Calculated properties

tetragonal Sc2Au2Sn (#127), 197Au Mössbauer parameters by DFT-r2SCAN -> ΔEQ(Au) -1.39 mm/s, principal component of the electric field gradient at the gold site -13.1 ×10²¹ V/m², Au quadrupolar asymmetry parameter ηQ 0.02
monoclinic Ag5Au2 (#15), 197Au Mössbauer parameters by DFT-r2SCAN -> ΔEQ(Au) 0.25 mm/s, principal component of the electric field gradient at the gold site 2.22 ×10²¹ V/m², Au quadrupolar asymmetry parameter ηQ 0.53
C15 Laves phase CeIr2, 193Ir Mössbauer parameters by DFT-r2SCAN -> ΔEQ(Ir) -3.70 mm/s, principal component of the electric field gradient at the iridium site -24.0 ×10²¹ V/m², Ir quadrupolar asymmetry parameter ηQ 0.00
tetragonal ordered Hf0.5Zr0.5PdAuIn (#115), 197Au Mössbauer parameters by DFT-r2SCAN -> ΔEQ(Au) 0.05 mm/s
Ca2Au3Zn6 (P-62m), 197Au Mössbauer spectrum by DFT-r2SCAN -> ΔEQ(Au) -2.34 mm/s, principal component of the electric field gradient at the gold site -20.4 ×10²¹ V/m², Au quadrupolar asymmetry parameter ηQ 0.71
tetragonal Pd4Au4Bi (#139), 197Au Mössbauer parameters by DFT-r2SCAN -> ΔEQ(Au) 0.95 mm/s, principal component of the electric field gradient at the gold site 8.92 ×10²¹ V/m², Au quadrupolar asymmetry parameter ηQ 0.13
orthorhombic VIrPd2 (#40), 193Ir Mössbauer parameters by DFT-r2SCAN -> ΔEQ(Ir) -1.27 mm/s, principal component of the electric field gradient at the iridium site -7.30 ×10²¹ V/m², Ir quadrupolar asymmetry parameter ηQ 0.90
cubic Mn3IrSi (#198), 193Ir Mössbauer parameters by DFT-r2SCAN -> ΔEQ(Ir) 1.21 mm/s, principal component of the electric field gradient at the iridium site 7.51 ×10²¹ V/m², Ir quadrupolar asymmetry parameter ηQ 0.50